Q: What does r2SCAN+rVV10 give for Li22Cu7Ge7Te4 (R3m)?
A: The spectral width of the transparent region above the lowest plasmon frequency is 0.29 eV, the hyperbolic bandwidth is 0.03 eV, the chroma C* is 33, the CIELAB lightness is 41, the redness (a*) is 28 and the b* (yellowness/blueness) is -17.

Task: estimate the r2SCAN+rVV10 result for Tm3S4 (Pmmm).
Answer: spectral width of the transparent region above the lowest plasmon frequency 1.47 eV, hyperbolic bandwidth 0.22 eV, chroma C* 13, CIELAB lightness 39, redness (a*) 0.00 and b* (yellowness/blueness) -13

Q: What does r2SCAN+rVV10 give for Ba2SnSbO6 (P4/mmm)?
A: The spectral width of the transparent region above the lowest plasmon frequency is 0.15 eV, the hyperbolic bandwidth is 0.00 eV, the chroma C* is 24, the CIELAB lightness is 40, the redness (a*) is 14 and the b* (yellowness/blueness) is 19.

Q: What does r²SCAN give for Ti4Si2N7 (P-3m1)?
A: The spectral width of the transparent region above the lowest plasmon frequency is 0.00 eV, the hyperbolic bandwidth is 0.55 eV, the chroma C* is 34, the CIELAB lightness is 42, the redness (a*) is 31 and the b* (yellowness/blueness) is -14.

Task: estimate the r²SCAN result for Sc5HfTi2N8 (C2/m).
Answer: spectral width of the transparent region above the lowest plasmon frequency 0.00 eV, hyperbolic bandwidth 0.00 eV, chroma C* 19, CIELAB lightness 42, redness (a*) 0.00 and b* (yellowness/blueness) -19

Q: What does r²SCAN give for LiTi6N8 (Fm-3m)?
A: The spectral width of the transparent region above the lowest plasmon frequency is 0.00 eV, the hyperbolic bandwidth is 0.00 eV, the chroma C* is 11, the CIELAB lightness is 74, the redness (a*) is -11 and the b* (yellowness/blueness) is 3.

Q: What does r2SCAN+rVV10 give for Y15Bi4Mg5AsSe15 (Pmm2)?
A: The spectral width of the transparent region above the lowest plasmon frequency is 0.00 eV, the hyperbolic bandwidth is 0.00 eV, the chroma C* is 8, the CIELAB lightness is 52, the redness (a*) is -1 and the b* (yellowness/blueness) is -8.

Q: What does r²SCAN give for Mg12GaP3N4 (P4/mmm)?
A: The spectral width of the transparent region above the lowest plasmon frequency is 0.00 eV, the hyperbolic bandwidth is 0.37 eV, the chroma C* is 5, the CIELAB lightness is 59, the redness (a*) is -1 and the b* (yellowness/blueness) is -5.

Task: estimate the r2SCAN+rVV10 result for In4S5 (C2/m).
Answer: spectral width of the transparent region above the lowest plasmon frequency 0.77 eV, hyperbolic bandwidth 0.00 eV, chroma C* 22, CIELAB lightness 43, redness (a*) 3 and b* (yellowness/blueness) -22

Q: What does r²SCAN give for Si3As2Se8 (Pccm)?
A: The spectral width of the transparent region above the lowest plasmon frequency is 0.40 eV, the hyperbolic bandwidth is 1.75 eV, the chroma C* is 30, the CIELAB lightness is 66, the redness (a*) is 11 and the b* (yellowness/blueness) is 28.

Q: What does r²SCAN give for KWN2 (P4/nmm)?
A: The spectral width of the transparent region above the lowest plasmon frequency is 0.52 eV, the hyperbolic bandwidth is 0.86 eV, the chroma C* is 7, the CIELAB lightness is 55, the redness (a*) is -6 and the b* (yellowness/blueness) is 2.

Task: estimate the r²SCAN result for BaNbO3 (P63/mmc).
Answer: spectral width of the transparent region above the lowest plasmon frequency 0.00 eV, hyperbolic bandwidth 0.17 eV, chroma C* 29, CIELAB lightness 31, redness (a*) 28 and b* (yellowness/blueness) -7

Task: estimate the r²SCAN result for In3HfO6 (R-3).
Answer: spectral width of the transparent region above the lowest plasmon frequency 0.00 eV, hyperbolic bandwidth 0.00 eV, chroma C* 5, CIELAB lightness 29, redness (a*) -1 and b* (yellowness/blueness) -5

Q: What does r²SCAN give for K2C6F (P-3m1)?
A: The spectral width of the transparent region above the lowest plasmon frequency is 0.92 eV, the hyperbolic bandwidth is 1.42 eV, the chroma C* is 48, the CIELAB lightness is 80, the redness (a*) is -15 and the b* (yellowness/blueness) is 46.

Task: estimate the r²SCAN result for BaAgO2 (P4/mmm).
Answer: spectral width of the transparent region above the lowest plasmon frequency 0.00 eV, hyperbolic bandwidth 1.75 eV, chroma C* 33, CIELAB lightness 56, redness (a*) 19 and b* (yellowness/blueness) 26

Task: estimate the r2SCAN+rVV10 result for La2MgS3 (P-3m1).
Answer: spectral width of the transparent region above the lowest plasmon frequency 0.00 eV, hyperbolic bandwidth 0.99 eV, chroma C* 32, CIELAB lightness 60, redness (a*) 16 and b* (yellowness/blueness) 27

Task: estimate the r²SCAN result for Ti10O13N3 (Cm).
Answer: spectral width of the transparent region above the lowest plasmon frequency 0.00 eV, hyperbolic bandwidth 0.44 eV, chroma C* 19, CIELAB lightness 40, redness (a*) 17 and b* (yellowness/blueness) -7

Q: What does r²SCAN give for Li12Ca2La2Te3 (P4/nmm)?
A: The spectral width of the transparent region above the lowest plasmon frequency is 0.21 eV, the hyperbolic bandwidth is 0.00 eV, the chroma C* is 42, the CIELAB lightness is 87, the redness (a*) is -9 and the b* (yellowness/blueness) is 41.

Task: estimate the r2SCAN+D4 result for ZrTe2 (R-3m).
Answer: spectral width of the transparent region above the lowest plasmon frequency 0.25 eV, visible light transmittance of a film 10 nm thick 64 %, hyperbolic bandwidth 0.07 eV, chroma C* 23, CIELAB lightness 62 and redness (a*) 19

Task: estimate the r²SCAN result for CaLaSiI3 (P-3m1).
Answer: spectral width of the transparent region above the lowest plasmon frequency 0.00 eV, hyperbolic bandwidth 0.73 eV, chroma C* 5, CIELAB lightness 45, redness (a*) 2 and b* (yellowness/blueness) -4

Task: estimate the r²SCAN result for Li3MgHf12N16 (C2/m).
Answer: spectral width of the transparent region above the lowest plasmon frequency 0.16 eV, hyperbolic bandwidth 0.43 eV, chroma C* 47, CIELAB lightness 53, redness (a*) 43 and b* (yellowness/blueness) 18

Task: estimate the r²SCAN result for Sr3BiF4 (P4/mmm).
Answer: spectral width of the transparent region above the lowest plasmon frequency 1.61 eV, hyperbolic bandwidth 2.02 eV, chroma C* 74, CIELAB lightness 73, redness (a*) 9 and b* (yellowness/blueness) 74

Q: What does r2SCAN+rVV10 give for Na3W2O7 (P21/c)?
A: The spectral width of the transparent region above the lowest plasmon frequency is 1.92 eV, the hyperbolic bandwidth is 0.73 eV, the chroma C* is 21, the CIELAB lightness is 25, the redness (a*) is -4 and the b* (yellowness/blueness) is -21.

Q: What does r²SCAN give for tetragonal WSi2 (I4/mmm)?
A: The spectral width of the transparent region above the lowest plasmon frequency is 0.47 eV, the hyperbolic bandwidth is 0.00 eV, the chroma C* is 6, the CIELAB lightness is 74, the redness (a*) is 0.00 and the b* (yellowness/blueness) is -6.

Task: estimate the r²SCAN result for Tb2PBr2 (P-3m1).
Answer: spectral width of the transparent region above the lowest plasmon frequency 0.75 eV, hyperbolic bandwidth 1.34 eV, chroma C* 22, CIELAB lightness 48, redness (a*) -4 and b* (yellowness/blueness) -21

Q: What does r²SCAN give for ScTi4Si2N8 (R-3m)?
A: The spectral width of the transparent region above the lowest plasmon frequency is 0.00 eV, the hyperbolic bandwidth is 0.45 eV, the chroma C* is 3, the CIELAB lightness is 47, the redness (a*) is 2 and the b* (yellowness/blueness) is -1.

Task: estimate the r²SCAN result for Cu4AlS5 (I-4).
Answer: spectral width of the transparent region above the lowest plasmon frequency 0.28 eV, hyperbolic bandwidth 0.00 eV, chroma C* 52, CIELAB lightness 41, redness (a*) 50 and b* (yellowness/blueness) 15

Task: estimate the r²SCAN result for AlTi7N8 (P4/mmm).
Answer: spectral width of the transparent region above the lowest plasmon frequency 0.00 eV, hyperbolic bandwidth 0.00 eV, chroma C* 57, CIELAB lightness 83, redness (a*) 3 and b* (yellowness/blueness) 57

Task: estimate the r2SCAN+rVV10 result for BaCuPH (P4/nmm).
Answer: spectral width of the transparent region above the lowest plasmon frequency 0.42 eV, hyperbolic bandwidth 1.11 eV, chroma C* 4, CIELAB lightness 58, redness (a*) -3 and b* (yellowness/blueness) 3

Q: What does r²SCAN give for CaSc3O3N (Pm-3m)?
A: The spectral width of the transparent region above the lowest plasmon frequency is 1.71 eV, the hyperbolic bandwidth is 0.00 eV, the chroma C* is 76, the CIELAB lightness is 89, the redness (a*) is -8 and the b* (yellowness/blueness) is 76.

Task: estimate the r²SCAN result for Cd2B9N9 (P-6).
Answer: spectral width of the transparent region above the lowest plasmon frequency 0.00 eV, hyperbolic bandwidth 0.56 eV, chroma C* 22, CIELAB lightness 64, redness (a*) -12 and b* (yellowness/blueness) 19

Q: What does r²SCAN give for Mg3ScO4 (Pm-3m)?
A: The spectral width of the transparent region above the lowest plasmon frequency is 4.49 eV, the hyperbolic bandwidth is 0.00 eV, the chroma C* is 110, the CIELAB lightness is 65, the redness (a*) is 44 and the b* (yellowness/blueness) is 101.